| compound | space group | system | functional | remark | result |
|---|---|---|---|---|---|
| Q³ α-cristobalite SiO2(101) surface (4.9 SiOH nm⁻²) | - | band of the Hf-O stretch of OH bonded to two Hf (mixed with the skeletal bend at Hf bonded to three Cl and two O; one mode per cell) at the reacting site after the step Hf-O-H* + HfCl4 → Hf-O-HfCl3* + HCl (earlier: HfCl4 binds at O-H and loses Cl as HCl, then H2O replaces the grafted group's Cl with OH, releasing HCl (three times)), cell covering 1.6 square nanometres | r2SCAN+rVV10 | such values missed their lab check in r2SCAN+rVV10; the product may have lower forms | harmonic normal-mode frequency 525 cm⁻¹ |
| orthorhombic HfO2 | Pca21 | Sr-H pair (Sr_Hf–H_i), charge -1, C1 symmetry, local vibrational mode: the highest of 3, mainly a stretch of O-H | PBEsol at r2SCAN's lattice | the structure may be metastable in r2SCAN | mode frequency (harmonic) 3383 cm⁻¹ |
| wurtzite GaN | P63mc | Li-Mn pair (LiGa–MnGa), charge -2, Cs symmetry, local vibrational mode: the 3rd highest of 8, in a phonon gap | HSE06 at r2SCAN's lattice | its lab check passed, but had no case like this | mode frequency (harmonic) 502 cm⁻¹ |
| hydroxylated α-Al2O3(0001) slab bearing 15.3 bridging OH per square nanometer of surface | - | band of the symmetric Si-C stretch of CH3 bonded to Si (one mode per cell) at the reacting site before the step O-SiMe3* + AlMe3 → O-AlMe2* + SiMe4 (earlier: SiMe3(NMe2) binds at O-H and loses NMe2 as HNMe2), cell covering 1.4 square nanometres | rev-vdW-DF2 | such values missed their lab check in r2SCAN+rVV10 | harmonic normal-mode frequency 618 cm⁻¹ |
| uncovered (0001) face of ruthenium | - | band of the symmetric N-C stretch of CH3 bonded to N (one mode per cell) at the reacting site before the step NMe2* + H* → HNMe2 (earlier: HNMe2 dissociates at a bond to H), cell covering 1.0 square nanometres | DFT-PBEsol | such values missed their lab check in r2SCAN+rVV10 | harmonic normal-mode frequency 928 cm⁻¹ |